First-principles data

r2SCAN on HSE06 geometries gives Ta on Ti's site in rutile TiO2 (P42/mnm) (charge 0, spin 1/2, about C2v symmetry, nucleus: Ti with 6 O at 1.92 to 2.00 Å, 3.56 Å from the atom with the most spin, mean of 2 alike) (remark: not checked against measurements; the defect's images may have set the spin's place) a nuclear quadrupole coupling constant C_Q of ⁴⁷Ti of -13.5 MHz.

DD-PBE0 on HSE06 geometries gives Ni_Ti in antiferrodistortive strontium titanate (charge -1, spin 1/2, about C1 symmetry, nucleus: Ti with 6 O at 1.89 to 2.04 Å, 3.89 Å from the atom with the most spin) (remark: not checked against measurements; some of the distortion may be the host's own; the sign means little, as η is near 1) a nuclear quadrupole coupling constant C_Q of ⁴⁷Ti of 4.62 MHz.

r2SCAN on HSE06 geometries predicts that a nearest-neighbor Ti_Hf–F_O pair in polar orthorhombic hafnium oxide (Pca21, no. 29) (charge 0, spin 1/2, on the O site with 3 Hf at a mean 2.10 Å, about C1 symmetry, nucleus: Ti with 6 O at 2.04 to 2.39 Å and 1 F at 2.15 Å, part of the defect and with the most spin) (remark: not checked against measurements; the electron may be partly the host's own) has a nuclear quadrupole coupling constant C_Q of ⁴⁷Ti of 47.3 MHz.